CaLa2Cu2O6 (I4/mmm), (101) surface, 3.7 Å film; hybrid DFT (HSE06) (remark: doubtful: it includes the strain energy of another functional's geometry); surface energy: 0.9 J/m²
BaGdO3 (R-3c), (10-10) face, 5.3 Å thick film; DFT (r2SCAN); surface energy: 1.0 J/m²
V3Cr5 (P4/mmm), (110) face, 4.0 Å thick film; DFT (LDA) (remark: doubtful: it includes the strain energy of another functional's geometry); surface energy: 3.6 J/m²
ScAlGe (Cmcm), (100) face, 7.9 Å thick film; DFT (PBEsol); surface energy: 1.4 J/m²
Rb2AcOsO6 (Fm-3m), (110) face, 12.3 Å thick film; SevenNet-l3i5 (machine-learned potential); surface energy: 0.7 J/m²
Ba4SbTe2Cl (I4/mmm), (100) face, 13.7 Å thick film; DFT (PBEsol); surface energy: 0.3 J/m²
NbCrSi (P-62m), (10-10) face, 17.1 Å thick film; DFT (PBEsol); surface energy: 3.1 J/m²
Nb3VN4 (P3m1), (11-20) face, 7.8 Å thick film; hybrid DFT (HSE06) (remark: doubtful: it includes the strain energy of another functional's geometry); surface energy: 1.3 J/m²
AuZn5 (P21/m), (010) face, 12.0 Å thick film; HSEsol (remark: doubtful: it includes the strain energy of another functional's geometry); surface energy: 1.1 J/m²
Sc2Au4ZnGa (R-3m), (10-10) face, 6.6 Å thick film; BEEF-vdW (remark: doubtful: it includes the strain energy of another functional's geometry); surface energy: 1.0 J/m²
Ag2HgGeSe2Te2 (Fmm2), (110) face, 15.3 Å thick film; DFT (PBEsol); surface energy: 0.2 J/m²
Rb2PoCl6 (I4/m), (101) face, 17.9 Å thick film; DFT (r2SCAN); surface energy: 0.1 J/m²
Ta2C (P-31m), (11-20) surface, 10.7 Å film; PET-MAD-S 1.6 (machine-learned potential); surface energy: 3.8 J/m²
SrPtH4 (Immm), (001) surface, 10.5 Å film; DFT (r2SCAN); surface energy: 0.3 J/m²
YCuIn (P-62m), (10-10) face, 6.4 Å thick film; DFT (LDA) (remark: doubtful: it includes the strain energy of another functional's geometry); surface energy: 1.6 J/m²
AuSn (Pnma), (010) surface, 10.7 Å film; DFT (r2SCAN); surface energy: 0.6 J/m²